ordered Hf<sub>0.8</sub>Zr<sub>0.2</sub>S<sub>2</sub> (space group No. 12) by PBE+D3(BJ) -> minimum optical phonon frequency ω<sub>min</sub> at the Γ point (imaginary modes negative) 49.71 cm^-1
Bi<sub>2</sub>CdGe (space group No. 115) by SCAN -> density of states within about 0.4 eV of the Fermi energy 0.441 states/eV per atom